Computed values

| Formula | Case | Functional | Result |
|---|---|---|---|
| intermediate in the aqueous cleavage of the Si-N bond of Si(NHSiH3)2(OH)-NHSiH3 (a cluster model of silicon nitride) by water (helped by acetic acid) | 3 further explicit waters, etchant at 1 mol/L, associative path; at this point: adduct | B3LYP-D4/C-PCM | Si–N(leaving group) distance 2.063 angstrom |
| the second transition state in the aqueous cleavage of the Si-N bond of Si(NH2)3-NH2 (a cluster model of silicon nitride) by water | 1 further explicit water, in pure water, associative path; at this point: Si-N breaks | B3LYP-D4/C-PCM | Si–N(leaving group) distance 2.627 angstrom; imaginary-mode frequency νi (magnitude) 99 cm-1 |
| third transition state in the aqueous cleavage of the Si-N bond of Si(NH2)(OH)2-NH2 (a cluster model of silicon nitride) by HF with HCl | 3 further explicit waters, etchant at 1 mol/L, its parts already together, associative path; at this point: 3 H transfers | B3LYP-D4/C-PCM | Si–N(leaving group) distance 1.962 angstrom; imaginary-mode frequency νi (magnitude) 451 cm-1 |
| second transition state in the aqueous cleavage of the Si-N bond of Si(CH3)(NH2)2-NHSiH3 (a cluster model of SiCN) by HF with H3PO4 | 3 further explicit waters, etchant at 1 mol/L, its parts already together, associative path; at this point: H transfer | B3LYP-D4/C-PCM | Si–N(leaving group) distance 1.794 angstrom; imaginary-mode frequency νi (magnitude) 759 cm-1 |
| third intermediate in the aqueous cleavage of the Si-N bond of Si(NH2)3-NH2 (a cluster model of silicon nitride) by F⁻ | 4 further explicit waters, etchant at 1 mol/L, associative path; at this point: adduct | B3LYP-D4/C-PCM | Si–N(leaving group) distance 2.001 angstrom; new Si–F bond length 1.731 angstrom; angle between the newly formed bond and the leaving-group bond 180 deg |
| the third transition state in the aqueous cleavage of the Si-N bond of Si(NH2)3-NH2 (a cluster model of silicon nitride) by acid hydrolysis with H3O⁺ | 1 further explicit water, etchant at 1 mol/L, associative path; at this point: Si-N breaks | B3LYP-D4/C-PCM | Si–N(leaving group) distance 2.819 angstrom; imaginary-mode frequency νi (magnitude) 114 cm-1 |
| second intermediate in the aqueous cleavage of the Si-N bond of Si(OH)2F-NHSiH3 (a cluster model of silicon nitride) by HO2⁻ (keeping its O-O bond) | 3 further explicit waters, etchant at 1 mol/L, associative path; at this point: adduct | B3LYP-D4/C-PCM | Si–N(leaving group) distance 1.946 angstrom |
| the intermediate in the aqueous cleavage of the Si-N bond of Si(OH)3-NH2 (a cluster model of silicon nitride) by HF2⁻ | 2 further explicit waters, etchant at 1 mol/L, associative path; at this point: adduct | B3LYP-D4/C-PCM | Si–N(leaving group) distance 1.929 angstrom; new Si–F bond length 1.719 angstrom; angle between the newly formed bond and the leaving-group bond 180 deg |